Computed values

Formula  Symmetry  System  Functional  Remark  Result
CaFe2O4-type In₂O₄Sr  -  N substituting for O, 4c (0.29, 0.25, 0.83)  r2SCAN with HSE06 band edges  further charges may be stable  no. of unpaired electrons for defect charge +1 2; no. of unpaired electrons for defect charge 0 1; no. of unpaired electrons for defect charge -1 0.00
triclinic CuC₃NH₄I  P1̄, no. 2  vacant N site  r2SCAN+rVV10 with HSE06 band edges  -  no. of unpaired electrons for defect charge 0 1; no. of unpaired electrons for defect charge -1 0.00
La2ScAlO6  P21/c  Zr on Sc's site  r2SCAN with HSE06 band edges  further charges may be stable  no. of unpaired electrons for defect charge +1 0.00; no. of unpaired electrons for defect charge 0 1
RbLaW2O8  C2/m  N on O's site, site 4i at 0.49 0 0.65  r2SCAN with HSE06 band edges  further charges may be stable  no. of unpaired electrons for defect charge +3 0.00; no. of unpaired electrons for defect charge +1 0.00; no. of unpaired electrons for defect charge 0 1; no. of unpaired electrons for defect charge -1 0.00
cubic As₂Mg₃  Ia3̄, no. 206  interstitial As  r2SCAN with HSE06 band edges  further charges may be stable  no. of unpaired electrons for defect charge +3 0.00; no. of unpaired electrons for defect charge +2 1; no. of unpaired electrons for defect charge 0 1; no. of unpaired electrons for defect charge -1 0.00
stannite Cu₂S₄SiZn  -  Fe substituting for Zn  r2SCAN with HSE06 band edges  further charges may be stable  no. of unpaired electrons for defect charge +1 5; no. of unpaired electrons for defect charge 0 4; no. of unpaired electrons for defect charge -1 3
Na8Ga2O7  P21/c  Na on Ga's site, site 4e at 0.19 0.72 0.15  r2SCAN with HSE06 band edges  further charges may be stable  no. of unpaired electrons for defect charge 0 0.00; no. of unpaired electrons for defect charge -1 1; no. of unpaired electrons for defect charge -2 0.00
monoclinic C₉H₅N₃  P2₁/c, no. 14  O substituting for N, Wyck. 4e, frac. coords [0.27, 0.08, 0.11]  r2SCAN+rVV10 with HSE06 band edges  further charges may be stable  no. of unpaired electrons for defect charge +1 0.00; no. of unpaired electrons for defect charge 0 1